Compound	Space group	Theory	Result
Zr2Mn3Al	C2/m	r2SCAN	elastic tensor component C11 186 GPa; elastic tensor component C12 20.6 GPa; elastic tensor component C13 38.8 GPa; elastic tensor component C22 211 GPa; elastic tensor component C23 37.9 GPa; elastic tensor component C33 214 GPa
V14MoRu	P4/mmm, no. 123	r2SCAN	elastic tensor component C44 35.2 GPa; elastic tensor component C66 36.1 GPa